Simulation summary

Crystal & Space group & Method & Result \\
\hline
Zr2Nb3Ge4 & P21/c & r2SCAN & EFG tensor eigenvalue Vzz for Zr 2.88 ×10²¹ V/m²; asymmetry parameter η of the Zr EFG tensor 0.36; Zr quadrupolar coupling magnitude 12.3 MHz; max. NQR freq. (Zr) 3.59 MHz \\
magnesium manganese nickel carbide MgMnNi2C & P4/mmm, #123 & r2SCAN & EFG tensor eigenvalue Vzz for Mg 0.16 ×10²¹ V/m²; asymmetry parameter η of the Mg EFG tensor 0.00; Mg quadrupolar coupling magnitude 0.766 MHz; max. NQR freq. (Mg) 0.230 MHz; EFG tensor eigenvalue Vzz for Mn -15.0 ×10²¹ V/m²; asymmetry parameter η of the Mn EFG tensor 0.00 \\
YB4 & P4/mbm & r2SCAN & EFG tensor eigenvalue Vzz for Y -2.02 ×10²¹ V/m²; asymmetry parameter η of the Y EFG tensor 0.74 \\
strontium gold scandium oxide SrAu3Sc4O12 & Im-3, #204 & r2SCAN & EFG tensor eigenvalue Vzz for Sr 0.00 ×10²¹ V/m²; EFG tensor eigenvalue Vzz for Sc -0.30 ×10²¹ V/m²; asymmetry parameter η of the Sc EFG tensor 0.00; Sc quadrupolar coupling magnitude 1.58 MHz; max. NQR freq. (Sc) 0.339 MHz; EFG tensor eigenvalue Vzz for O 11.6 ×10²¹ V/m² \\
barium aluminum iridium oxide Ba5AlIr2O11 & Pnma, #62 & r2SCAN & EFG tensor eigenvalue Vzz for Al -2.25 ×10²¹ V/m²; asymmetry parameter η of the Al EFG tensor 0.55; Al quadrupolar coupling magnitude 7.97 MHz; max. NQR freq. (Al) 2.27 MHz \\
Sr6YFe(BO3)6 & R-3, #148 & r2SCAN+U & EFG tensor eigenvalue Vzz for Sr -5.10 ×10²¹ V/m²; asymmetry parameter η of the Sr EFG tensor 0.69; Sr quadrupolar coupling magnitude 37.6 MHz; max. NQR freq. (Sr) 6.02 MHz; EFG tensor eigenvalue Vzz for Y -3.66 ×10²¹ V/m²; asymmetry parameter η of the Y EFG tensor 0.00 \\
W-Ru-Ir compound WRuIr2 & Cmcm, #63 & r2SCAN & EFG tensor eigenvalue Vzz for W -7.67 ×10²¹ V/m²; asymmetry parameter η of the W EFG tensor 0.08; EFG tensor eigenvalue Vzz for Ru -4.48 ×10²¹ V/m²; asymmetry parameter η of the Ru EFG tensor 0.21; Ru quadrupolar coupling magnitude 49.9 MHz; max. NQR freq. (Ru) 14.8 MHz \\
Ba-Zn-In compound Ba3Zn2In2 & C2/m, #12 & r2SCAN & EFG tensor eigenvalue Vzz for Zn 6.34 ×10²¹ V/m²; asymmetry parameter η of the Zn EFG tensor 0.45; Zn quadrupolar coupling magnitude 18.7 MHz; max. NQR freq. (Zn) 5.41 MHz; EFG tensor eigenvalue Vzz for In 13.3 ×10²¹ V/m²; asymmetry parameter η of the In EFG tensor 0.55 \\
RbSiAsS4 & P21/m, #11 & r2SCAN+rVV10 & EFG tensor eigenvalue Vzz for As -13.8 ×10²¹ V/m²; asymmetry parameter η of the As EFG tensor 0.16; As quadrupolar coupling magnitude 104 MHz; max. NQR freq. (As) 52.1 MHz \\
tetragonal AgI & P4/nmm & r2SCAN+rVV10 & EFG tensor eigenvalue Vzz for Ag -2.04 ×10²¹ V/m²; asymmetry parameter η of the Ag EFG tensor 0.00; EFG tensor eigenvalue Vzz for I 16.6 ×10²¹ V/m²; asymmetry parameter η of the I EFG tensor 0.00; I quadrupolar coupling magnitude 277 MHz; max. NQR freq. (I) 83.0 MHz \\
Rb2NaPaS4 & P2/m & r2SCAN+rVV10 & EFG tensor eigenvalue Vzz for Na 0.39 ×10²¹ V/m²; asymmetry parameter η of the Na EFG tensor 0.87; Na quadrupolar coupling magnitude 0.991 MHz; max. NQR freq. (Na) 0.555 MHz; EFG tensor eigenvalue Vzz for Pa 29.0 ×10²¹ V/m²; asymmetry parameter η of the Pa EFG tensor 0.78 \\
PbGeO3 & R-3, #148 & r2SCAN & EFG tensor eigenvalue Vzz for Pb -26.8 ×10²¹ V/m²; asymmetry parameter η of the Pb EFG tensor 0.49; EFG tensor eigenvalue Vzz for Ge -4.42 ×10²¹ V/m²; asymmetry parameter η of the Ge EFG tensor 0.67; Ge quadrupolar coupling magnitude 21.0 MHz; max. NQR freq. (Ge) 3.36 MHz \\
Mg4Te3S & Pmn21, #31 & r2SCAN+rVV10 & EFG tensor eigenvalue Vzz for S 0.43 ×10²¹ V/m²; asymmetry parameter η of the S EFG tensor 0.74; S quadrupolar coupling magnitude 0.718 MHz; max. NQR freq. (S) 0.390 MHz \\
gold rhodium selenide AuRhSe2 & R-3m, #166 & r2SCAN & EFG tensor eigenvalue Vzz for Rh 6.00 ×10²¹ V/m²; asymmetry parameter η of the Rh EFG tensor 0.00; EFG tensor eigenvalue Vzz for Se 7.63 ×10²¹ V/m²; asymmetry parameter η of the Se EFG tensor 0.00 \\
CsRb2HgF6 & P21/c & r2SCAN & EFG tensor eigenvalue Vzz for Cs -7.80 ×10²¹ V/m²; asymmetry parameter η of the Cs EFG tensor 0.82; Cs quadrupolar coupling magnitude 0.647 MHz; max. NQR freq. (Cs) 0.129 MHz; EFG tensor eigenvalue Vzz for Rb 4.62 ×10²¹ V/m²; asymmetry parameter η of the Rb EFG tensor 0.60 \\
Sr-Sc-Mg compound SrSc4Mg5 & P4/mmm, #123 & r2SCAN & EFG tensor eigenvalue Vzz for Sr -5.36 ×10²¹ V/m²; asymmetry parameter η of the Sr EFG tensor 0.01; Sr quadrupolar coupling magnitude 39.5 MHz; max. NQR freq. (Sr) 6.59 MHz \\
AgTeSeBr & P21/c, #14 & r2SCAN+rVV10 & EFG tensor eigenvalue Vzz for Br -16.1 ×10²¹ V/m²; asymmetry parameter η of the Br EFG tensor 0.58; Br quadrupolar coupling magnitude 120 MHz; max. NQR freq. (Br) 63.6 MHz \\
Y3ZrPt12 & P4/mmm & r2SCAN & EFG tensor eigenvalue Vzz for Zr -1.10 ×10²¹ V/m²; asymmetry parameter η of the Zr EFG tensor 0.00; Zr quadrupolar coupling magnitude 4.70 MHz; max. NQR freq. (Zr) 1.41 MHz \\
AgCuS2 & Pmmm & r2SCAN & EFG tensor eigenvalue Vzz for Ag 15.1 ×10²¹ V/m²; asymmetry parameter η of the Ag EFG tensor 0.10; EFG tensor eigenvalue Vzz for Cu 1.65 ×10²¹ V/m²; asymmetry parameter η of the Cu EFG tensor 0.69; Cu quadrupolar coupling magnitude 8.80 MHz; max. NQR freq. (Cu) 4.74 MHz \\
manganese tin fluoride Mn2SnF6 & C2/m, #12 & r2SCAN+U & EFG tensor eigenvalue Vzz for Mn -1.58 ×10²¹ V/m²; asymmetry parameter η of the Mn EFG tensor 0.75; Mn quadrupolar coupling magnitude 12.6 MHz; max. NQR freq. (Mn) 3.47 MHz; EFG tensor eigenvalue Vzz for Sn 6.29 ×10²¹ V/m²; asymmetry parameter η of the Sn EFG tensor 0.38 \\
hafnium aluminum carbide Hf2Al4C5 & R-3m, #166 & r2SCAN & EFG tensor eigenvalue Vzz for Hf 0.51 ×10²¹ V/m²; asymmetry parameter η of the Hf EFG tensor 0.00; Hf quadrupolar coupling magnitude 41.3 MHz; max. NQR freq. (Hf) 8.85 MHz \\
palladium platinum antimonide Pd8PtSb2 & C2/m, #12 & r2SCAN & EFG tensor eigenvalue Vzz for Sb 9.22 ×10²¹ V/m²; asymmetry parameter η of the Sb EFG tensor 0.87; Sb quadrupolar coupling magnitude 121 MHz; max. NQR freq. (Sb) 32.7 MHz \\
Y-Ni-Zn compound YNiZn11 & C2/m, #12 & r2SCAN & EFG tensor eigenvalue Vzz for Y -2.56 ×10²¹ V/m²; asymmetry parameter η of the Y EFG tensor 0.43; EFG tensor eigenvalue Vzz for Ni 1.35 ×10²¹ V/m²; asymmetry parameter η of the Ni EFG tensor 0.50; Ni quadrupolar coupling magnitude 5.27 MHz; max. NQR freq. (Ni) 2.75 MHz \\
Sc-Zr compound ScZr2 & P6/mmm, #191 & r2SCAN & EFG tensor eigenvalue Vzz for Sc -0.36 ×10²¹ V/m²; asymmetry parameter η of the Sc EFG tensor 0.00; Sc quadrupolar coupling magnitude 1.90 MHz; max. NQR freq. (Sc) 0.407 MHz; EFG tensor eigenvalue Vzz for Zr -8.25 ×10²¹ V/m²; asymmetry parameter η of the Zr EFG tensor 0.00 \\
strontium thulium sulfide SrTm2S4 & Pnma, #62 & r2SCAN & EFG tensor eigenvalue Vzz for Sr 0.30 ×10²¹ V/m²; asymmetry parameter η of the Sr EFG tensor 0.69; Sr quadrupolar coupling magnitude 2.19 MHz; max. NQR freq. (Sr) 0.350 MHz \\
AlPSe3 & C2/m, #12 & r2SCAN+rVV10 & EFG tensor eigenvalue Vzz for Al 1.49 ×10²¹ V/m²; asymmetry parameter η of the Al EFG tensor 0.16; Al quadrupolar coupling magnitude 5.30 MHz; max. NQR freq. (Al) 1.58 MHz; EFG tensor eigenvalue Vzz for P -8.57 ×10²¹ V/m²; asymmetry parameter η of the P EFG tensor 0.03 \\
C17H13FN2OS & P-1 & r2SCAN+rVV10 & EFG tensor eigenvalue Vzz for O -14.6 ×10²¹ V/m²; asymmetry parameter η of the O EFG tensor 0.13; O quadrupolar coupling magnitude 9.02 MHz; max. NQR freq. (O) 2.70 MHz; EFG tensor eigenvalue Vzz for S 19.8 ×10²¹ V/m²; asymmetry parameter η of the S EFG tensor 0.78 \\
Cs8Br3Cl4F & C2/m, #12 & r2SCAN+rVV10 & EFG tensor eigenvalue Vzz for F 0.31 ×10²¹ V/m²; asymmetry parameter η of the F EFG tensor 0.27 \\
Fe-Co-Pd compound FeCoPd4 & P4/mmm, #123 & r2SCAN & EFG tensor eigenvalue Vzz for Fe 2.73 ×10²¹ V/m²; asymmetry parameter η of the Fe EFG tensor 0.00; EFG tensor eigenvalue Vzz for Co -4.76 ×10²¹ V/m²; asymmetry parameter η of the Co EFG tensor 0.00; Co quadrupolar coupling magnitude 48.4 MHz; max. NQR freq. (Co) 10.4 MHz \\
Cr-Co-Ir compound CrCoIr6 & P4/mmm, #123 & r2SCAN & EFG tensor eigenvalue Vzz for Cr -0.18 ×10²¹ V/m²; asymmetry parameter η of the Cr EFG tensor 0.00; Cr quadrupolar coupling magnitude 0.666 MHz; max. NQR freq. (Cr) 0.333 MHz \\
Pa-Pt-Cu compound PaPtCu & P63/mmc, #194 & r2SCAN & EFG tensor eigenvalue Vzz for Cu 9.20 ×10²¹ V/m²; asymmetry parameter η of the Cu EFG tensor 0.00; Cu quadrupolar coupling magnitude 49.0 MHz; max. NQR freq. (Cu) 24.5 MHz \\
potassium uranium oxide KU3O9 & Cmmm, #65 & r2SCAN+U & EFG tensor eigenvalue Vzz for K 4.75 ×10²¹ V/m²; asymmetry parameter η of the K EFG tensor 0.05; K quadrupolar coupling magnitude 6.93 MHz; max. NQR freq. (K) 3.46 MHz \\